Crystal; Case; Method; Remark; Normal stress (at 18.75% strain) [GPa]; Normal stress (at 19.5% strain) [GPa]; Normal stress (at 21% strain) [GPa]
Re substituting for Mo at the Σ3 (111)[1-10] symmetric tilt grain boundary in bcc Mo; 1 Re atom per 0.17 nm² of GB, loaded normal to the GB at 0 K, lateral dimensions fixed, 30-site bicrystal, minimum width 4.5 Å, GB spacing 14 Å, strain relative to the clean bicrystal length, tension positive; DFT (PBEsol); not fully relaxed; 24.0; 24.2; 26.2